{"compound": "LaCo₂Ga₂", "space_group": "P4/nmm, #129", "method": "DFT-PBEsol", "bulk modulus [GPa]": 118}
{"compound": "EuMg₂Ag₄", "space_group": "I4/mmm, #139", "method": "SevenNet-0 (machine-learned potential)", "bulk modulus [GPa]": 55}
{"compound": "Rb₂TlBr₃", "space_group": "Immm, #71", "method": "DFT-PBEsol", "bulk modulus [GPa]": 16}
{"compound": "Pd₇Al", "space_group": "I4/mmm, #139", "method": "GFN1-xTB (tight binding)", "bulk modulus [GPa]": 136}
{"compound": "CaInAsSe", "space_group": "R3m, #160", "method": "SevenNet-0 (machine-learned potential)", "bulk modulus [GPa]": 35}
{"compound": "MnCo₃Al₂", "space_group": "P4/mmm, #123", "method": "DFT-PBEsol", "bulk modulus [GPa]": 202}
{"compound": "ZnAl₂SnN₄", "space_group": "Pm, #6", "method": "DFT-r2SCAN", "bulk modulus [GPa]": 178}
{"compound": "LaAuO₃", "space_group": "Pm3̄m, #221", "method": "SevenNet-l3i5 (machine-learned potential)", "bulk modulus [GPa]": 213}
{"compound": "CaPb₂Te₂Se", "space_group": "Immm, #71", "method": "DFT-r2SCAN", "bulk modulus [GPa]": 44}
{"compound": "Mn5Pt2PdNi2", "space_group": "P4/mmm", "method": "MACE-MPA-0 (machine-learned potential)", "bulk modulus [GPa]": 170}
{"compound": "CoPd₅", "space_group": "Amm2, #38", "method": "PET-OMat-S (machine-learned potential)", "bulk modulus [GPa]": 159}
{"compound": "Be3CdS4", "space_group": "P-43m", "method": "DFT-PBEsol", "bulk modulus [GPa]": 86}
{"compound": "In₃N₂As", "space_group": "I4̄m2, #119", "method": "PET-OMAD-S (machine-learned potential)", "bulk modulus [GPa]": 95}
{"compound": "MnNi6", "space_group": "R-3m", "method": "MACE-MPA-0 (machine-learned potential)", "bulk modulus [GPa]": 182}
{"compound": "Cu₂B₂S₃Se", "space_group": "Pc, #7", "method": "PET-OMAD-S (machine-learned potential)", "bulk modulus [GPa]": 115}
{"compound": "FeNi₄Zn₂Sn", "space_group": "P4/mmm, #123", "method": "DFT (LDA)", "remark": "not the ground state", "bulk modulus [GPa]": 188}
{"compound": "Ti3TaAl2N2", "space_group": "P-6m2", "method": "PET-OMat-S (machine-learned potential)", "bulk modulus [GPa]": 157}
{"compound": "MnIrCoAl", "space_group": "P4/nmm, #129", "method": "DFT-r2SCAN", "bulk modulus [GPa]": 177}
{"compound": "Rb₂AsGeH", "space_group": "P2₁/m, #11", "system": "with the lattice vectors of Rb₂AsSnH", "method": "PET-MAD-S 1.6 (machine-learned potential)", "bulk modulus [GPa]": 12}
{"compound": "Zr₆CO₂", "space_group": "P3̄1m, #162", "system": "with the lattice vectors of Ti₆CO₂", "method": "PET-MAD-S 1.6 (machine-learned potential)", "bulk modulus [GPa]": 420}
{"compound": "Nb₂WReTe₈", "space_group": "Pmm2, #25", "method": "rVV10", "bulk modulus [GPa]": 39}
{"compound": "TaCuAl", "space_group": "Imma, #74", "method": "EAM (force field)", "remark": "doubtful: it relaxed to a cell whose proportions differ from the given one's by over 8%", "bulk modulus [GPa]": 122}
{"compound": "Ta₃NbW₂C₃", "space_group": "P3m1, #156", "method": "MACE-MPA-0 (machine-learned potential)", "bulk modulus [GPa]": 290}
{"compound": "In₂O₆BrCl", "space_group": "R3m, #160", "method": "DFT-HSE06", "bulk modulus [GPa]": 11}
{"compound": "RbBe₄As₃", "space_group": "P4/mmm, #123", "method": "BEEF-vdW", "bulk modulus [GPa]": 45}
{"compound": "Ge7Si", "space_group": "P-43m", "method": "GFN1-xTB (tight binding)", "bulk modulus [GPa]": 70}
{"compound": "TiRu2RhAl2", "space_group": "P4mm", "method": "PET-OMat-S (machine-learned potential)", "bulk modulus [GPa]": 194}
{"compound": "VRu₃", "space_group": "Pm3̄m, #221", "method": "DFT-PBEsol", "bulk modulus [GPa]": 304}
{"compound": "Rh₂Pt₂Cu₃", "space_group": "C2/m, #12", "method": "PET-OMat-S (machine-learned potential)", "bulk modulus [GPa]": 190}
{"compound": "Ti₃HfNb₂GeSi₂", "space_group": "Amm2, #38", "method": "PET-MAD-S 1.6 (machine-learned potential)", "bulk modulus [GPa]": 153}
{"compound": "In4AlPSb4", "space_group": "R3m", "method": "PET-OMat-S (machine-learned potential)", "bulk modulus [GPa]": 41}
{"compound": "CaZnBiSb", "space_group": "I4/mmm", "method": "PET-OMat-S (machine-learned potential)", "bulk modulus [GPa]": 41}